Calculated properties

compound  system  theory  remark  initial-state O 1s core-level binding energy shift relative to the O average in the defect-free film [eV]  initial-state ΔBE(O 1s) vs. the same atom without the defect [eV]
amorphous In-Zn-O with In:Zn = 1:1  O atom (bonded to 4 In; 3.60 Å from the defect) at an O vacancy holding one H (charge -1; as H on metal; the missing O was bonded to 3 In; nearest metals In at 2.1 Å, In at 2.2 Å, In at 2.3 Å, Zn at 3.1 Å and Zn at 3.2 Å)  DFT (r2SCAN)  not checked against measurements; a learned potential made the glass; it may ionize in a larger cell; metals trap two of the electrons, and in HSE06 such forms are almost never as stable as charge +1; without the cell's charged background, about 0.2 eV higher per unit of positive charge; with the core hole its sign may differ  -0.01  -0.21
amorphous In2O3  O atom (bonded to 3 In; 1.67 Å from the defect) at interstitial H (charge -1; as a hydroxyl; nearest metals In at 2.5 Å, In at 2.6 Å, In at 2.7 Å, In at 2.8 Å and In at 2.9 Å)  DFT (r2SCAN)  not checked against measurements; a learned potential made the glass; it may ionize in a larger cell; metals trap two of the electrons, and in HSE06 such forms are almost never as stable as charge +1; includes a lasting rearrangement of the glass; without the cell's charged background, about 0.2 eV higher per unit of positive charge; with the core hole its sign may differ  0.16  0.42
amorphous InGaZnO_x (In/Ga/Zn molar ratio 1/3/6)  O atom (bonded to 3 Zn; 3.10 Å from the defect) at an O vacancy (charge 0; the missing O was bonded to 1 Ga and 3 Zn; nearest metals Ga at 1.6 Å, Zn at 1.7 Å, Zn at 1.8 Å, Zn at 2.7 Å and Zn at 3.0 Å)  DFT (r2SCAN)  not checked against measurements; a learned potential made the glass; with the core hole its sign may differ  -0.26  -0.10
amorphous In-Zn-O with In:Zn = 1:2  O atom (bonded to 2 In and 2 Zn; 3.45 Å from the defect) at interstitial H (charge +1; as a hydroxyl; nearest metals Zn at 2.2 Å, Zn at 2.5 Å, In at 2.6 Å, In at 2.6 Å and In at 2.8 Å)  DFT (r2SCAN)  not checked against measurements; a learned potential made the glass; without the cell's charged background, about 0.2 eV higher per unit of positive charge; with the core hole its sign may differ  0.33  0.06
amorphous InGaZnO_x (In/Ga/Zn molar ratio 3/1/2)  O atom (of a hydroxyl; neighbours Ga at 1.83 Å (which has 4 O), In at 2.19 Å (6 O); H at 0.973 Å; 0.97 Å from the defect) at interstitial H (charge -1; as a hydroxyl; nearest metals Ga at 2.3 Å, In at 2.6 Å, In at 2.8 Å, In at 2.8 Å and Ga at 3.0 Å)  DFT (r2SCAN)  not checked against measurements; a learned potential made the glass; it may ionize in a larger cell; metals trap two of the electrons, and in HSE06 such forms are almost never as stable as charge +1; without the cell's charged background, about 0.2 eV higher per unit of positive charge; with the core hole its sign may differ  0.57  0.45
amorphous In-Ga-O with In:Ga = 1:1  O atom (bonded to 1 In and 2 Ga; 2.89 Å from the defect) at interstitial H (charge -1; as a hydroxyl; nearest metals Ga at 2.4 Å, Ga at 2.6 Å, Ga at 2.6 Å, In at 2.7 Å and In at 3.4 Å)  DFT (r2SCAN)  not checked against measurements; a learned potential made the glass; metals trap two of the electrons, and in HSE06 such forms are almost never as stable as charge +1; without the cell's charged background, about 0.2 eV higher per unit of positive charge; with the core hole its sign may differ  -0.40  -0.05
amorphous In-Ga oxide (In:Ga = 2:1)  O atom (bonded to 2 In and 1 Ga; 2.58 Å from the defect) at interstitial H (charge +1; as a hydroxyl; nearest metals In at 2.6 Å, Ga at 2.6 Å, In at 2.7 Å, In at 2.8 Å and In at 3.5 Å)  DFT (r2SCAN)  not checked against measurements; a learned potential made the glass; without the cell's charged background, about 0.2 eV higher per unit of positive charge; with the core hole its sign may differ  -0.02  0.09
amorphous InGaZnO_x (In/Ga/Zn molar ratio 2/1/3)  O atom (bonded to 2 In and 2 Zn; 3.61 Å from the defect) at an O vacancy holding two H (charge 0; as two H on metals; the missing O was bonded to 3 In and 1 Zn; nearest metals In at 2.0 Å, In at 2.1 Å, Zn at 2.5 Å, In at 2.6 Å and Zn at 3.2 Å)  DFT (r2SCAN)  not checked against measurements; a learned potential made the glass; with the core hole its sign may differ  -0.23  0.19